[r2SCAN] CaHfO7Si2 (space group C2): minimum coincidence cell area A_min on Si(001) (misfit ≤ 2%) = 119 Å², misfit strain for the best simple lattice match to Si(001) = 12.5 %
[r2SCAN] BaO8Si2U (space group Cmcm): minimum coincidence cell area A_min on Si(001) (misfit ≤ 2%) = 89 Å², misfit strain for the best simple lattice match to Si(001) = 4.4 %